We ran DFT (PBEsol) on Ca5Pt4 (space group C2/m, No. 12) and found that its formation energy is -0.78 eV per atom. When Cd3MnS3Se (space group Amm2, No. 38) (+2% equibiaxial strain in (001)) is calculated with DFT-LDA, the magnetic moment is 0.62 Bohr magnetons per atom. When Fe2PtCo3Ir2 (space group Pmmm) is calculated with mTASK, the magnetic moment is 1.82 Bohr magnetons per atom. We ran MACE-MPA-0 (machine-learned potential) on Hg4MgSe2Te3 (space group R3m, No. 160) and found that its Hill shear modulus is 14.19 GPa, its E_VRH is 37.66 GPa, its C11 is 61.46 GPa, its C12 is 28.18 GPa, its C13 is 21.49 GPa and its C33 is 62.20 GPa. We ran DFT-LDA on Mg2Sc6O (space group Fm-3m) and found that its electronic density of states near the Fermi level (within about 0.2 eV) is 1.153 states/eV per atom. When Sr2MgGa2As4 (space group C2/m) is calculated with HSE06 hybrid DFT (remark: doubtful), the theoretical E_g is 0.26 eV. When Ca2F2O3Ti (space group P4/nmm, No. 129) (lattice parameters set to Sr2TiO3F2 values) is calculated with DFT (PBEsol), the reciprocal of the direction-averaged inverse hole effective mass is 1.465 m₀. We ran MACE-MPA-0 (machine-learned potential) on FeSc4Zn (space group P4/mmm, No. 123) and found that its Hill shear modulus is 29.59 GPa, its E_VRH is 75.48 GPa, its C11 is 107.6 GPa, its C12 is 21.71 GPa, its C13 is 43.52 GPa and its C33 is 72.85 GPa. We ran r2SCAN+D3(BJ) on BiOPS2 (space group P4/nmm, No. 129) (at 2 GPa) and found that its cell volume per atom is 17.5 Å3/atom. We ran GW (G0W0 from HSE06) on Sc4Se5Te (space group C2, No. 5) and found that its optical absorption threshold at 10 per micron is 2.684 eV, its spectral reflectance at 589 nm is 30.11 %, its refractive index n (λ = 589 nm) is 3.432, its extinction coefficient k at 589 nm is 0.001, its refractive index n (λ = 193 nm) is 2.033 and its extinction coefficient k at 193 nm is 2.066. When YHfPt2 (space group P4/mmm) is calculated with rev-vdW-DF2, the mean carrier speed at the Fermi energy is 4.520 10⁵ m/s. When C7H8N4Te (space group P21, No. 4) (-1% equibiaxial strain in (010)) is calculated with HSE06+D3 (remark: doubtful), the average electron effective mass is 4.57 m₀. When C26H16Te2 (space group P2/c, No. 13) is calculated with RS-DDH, the theoretical min. direct gap is 3.799 eV. When BaO6Sc2Sn (space group P4/mmm, No. 123) (lattice parameters set to BaAl2SnO6 values) is calculated with MS-PBEl, the electronic density of states near the Fermi level (within about 0.2 eV) is 0.305 states/eV per atom. We ran HISS on C10H8N2S2 (space group P21/c, No. 14) and found that its theoretical min. direct gap is 4.323 eV and its reciprocal of the direction-averaged inverse hole effective mass is 1.258 m₀. When Al3As4In3P2 (space group Cm, No. 8) is calculated with DFT (PBEsol), the reciprocal of the direction-averaged inverse hole effective mass is 0.188 m₀. When Hf3Ni6Ti (space group Amm2, No. 38) is calculated with DFT (PBEsol), the formation energy is -0.45 eV per atom. When O6Pb2SnTi (space group Fm-3m, No. 225) is calculated with r2SCAN meta-GGA, the average electron effective mass is 0.30 m₀. When O6Pb2TiZr (space group Pmm2, No. 25) is calculated with DFT (PBEsol), the cell volume per atom is 13.6 Å3/atom. When C10H8N2S (space group P-1) is calculated with HISS, the average electron effective mass is 2.42 m₀. We ran r2SCAN-L on Ba2SnTe3 (space group C2/c, No. 15) (remark: doubtful: it includes the strain energy of another functional's geometry) and found that its formation energy is -1.42 eV per atom. We ran HSE06+D3 on C4H12Br4FeN (space group F-43m, No. 216) and found that its theoretical E_g is 3.20 eV. We ran CAM-B3LYP on Ba2PbS3 (space group P-3m1, No. 164) (P3m1 chemical order, 33% hetero-pairs) and found that its theoretical E_g is 5.43 eV. We ran SevenNet-l3i5 (machine-learned potential) on Hf3TiS6Se2 (space group C2/m) (remark: doubtful: it includes the strain energy of another functional's geometry) and found that its formation energy is -1.42 eV per atom.